Computed values

ZrW$_2$N$_4$ [P$\bar{3}$m1] / r2SCAN / magnetic moment per atom: 0.0 Bohr magnetons per atom
La2W3O12 [C222] / r2SCAN0 / magnetic moment per atom: 0.0 Bohr magnetons per atom